Within HSE06, an interstitial F atom next to a Mn substitutional on Ga in wurtzite gallium mononitride (space group No. 186) (charge 0, spin 3/2, about Cs symmetry, nucleus: Mn with 1 F at 1.82 Å and 4 N at 1.92 to 2.02 Å, part of the defect and with the most spin) (remark: not checked against measurements; the sign means little, as η is near 1) is found to have an e²Qq/h (⁵⁵Mn) of -47.7 MHz and an asymmetry parameter η of 0.95.